YLuF2Cl4 [C2] was studied in LDA (remark: doubtful: it includes the strain energy of another functional's geometry), where its energy of mixing from LuFCl2 and YFCl2 in the C2/c structure equals 0.694 meV/atom.